Simulation summary

Calculations on the neutral Al vacancy (next to 10 Al and 2 Ti) in TiAl3 [#65] (titanium-rich, 36 atoms/cell) with DFT-r2SCAN yield a defect formation enthalpy ΔHf of 0.29 eV.
With MACE-MPA-0 (machine-learned potential), we obtain for the neutral Al vacancy in MgAl2O4 spinel (supercell size: 28 atoms, reference: pure elements) a defect formation enthalpy ΔHf of 12.41 eV.
With PET-MAD-S 1.6 (machine-learned potential), we obtain for a neutral Si interstitial in SiGe [Cm] (36-atom cell, Ge-rich) a defect formation enthalpy ΔHf of 4.03 eV.
With PET-OMat-S (machine-learned potential), we obtain for neutral interstitial H in HfSSe [#156] (supercell size: 27 atoms, reference: pure elements) (remark: doubtful: it includes the strain energy of another functional's geometry) a defect formation enthalpy ΔHf of 0.80 eV.
With PET-OMat-S (machine-learned potential), we obtain for the neutral Zr vacancy in Zr2AlC MAX phase (supercell size: 32 atoms, reference: pure elements) a defect formation enthalpy ΔHf of 4.92 eV.
With WC, we obtain for a neutral Cu vacancy in Mg2AuCu3 [R-3m] (under -0.75% of biaxial strain in the (0001) plane ({111} on the underlying cubic axes), 24-atom cell, from the pure elements) (remark: doubtful: it includes the strain energy of another functional's geometry) a defect formation enthalpy ΔHf of 1.15 eV.
With DFT-r2SCAN, we obtain for a neutral Al-on-Ga antisite defect (site 1 of 2) in GaAl2N3 [#156] (supercell size: 48 atoms, reference: pure elements) (remark: doubtful: it includes the strain energy of another functional's geometry) a defect formation enthalpy ΔHf of -2.06 eV.
Calculations on a neutral Fe vacancy in collapsed tetragonal CaFe2As2 [I4/mmm] (25-atom cell, from the pure elements) with DFT-PBE (remark: doubtful: it includes the strain energy of another functional's geometry) yield a defect formation enthalpy ΔHf of -0.19 eV.
With WC, we obtain for a neutral Li interstitial in SnSiGe2 [Pm] (24-atom cell, from the pure elements) (remark: doubtful: it includes the strain energy of another functional's geometry) a defect formation enthalpy ΔHf of -0.09 eV.
Calculations on a neutral Fe vacancy in FePt2Hg [P4/mmm] (32-atom cell, from the pure elements) with MACE-MPA-0 (machine-learned potential) yield a defect formation enthalpy ΔHf of 1.36 eV.
Calculations on a neutral Sn-on-S antisite defect in 2H-SnS2 [#164] (27-atom supercell at +1% equibiaxial strain parallel to (0001), Sn-rich growth conditions) with rev-vdW-DF2 (remark: doubtful: it includes the strain energy of another functional's geometry) yield a defect formation enthalpy ΔHf of 1.35 eV.
Calculations on the neutral Al vacancy in InAlPAs [#25] (supercell size: 32 atoms, reference: pure elements) with DFT-PBE yield a defect formation enthalpy ΔHf of 4.30 eV.
Calculations on a neutral Pb vacancy (next to 4 Se and 2 Te) in Pb2SeTe [P4mm] (32-atom cell, from the pure elements) with DFT (LDA) yield a defect formation enthalpy ΔHf of 2.06 eV.
With PET-MAD-S 1.6 (machine-learned potential), we obtain for the neutral Te vacancy (site 2 of 3) in Cd5Se2Te3 [#8] (supercell size: 30 atoms, reference: pure elements) a defect formation enthalpy ΔHf of 2.78 eV.
With DFT-PBEsol, we obtain for a neutral Ge interstitial in Zr2GeSiS2 [P-4m2] (24-atom cell, from the pure elements) a defect formation enthalpy ΔHf of 6.21 eV.
With PBE+D3(BJ), we obtain for the neutral S vacancy (site 4 of 4) in TaW3S8 [#25] (supercell size: 24 atoms, reference: pure elements) a defect formation enthalpy ΔHf of 3.18 eV.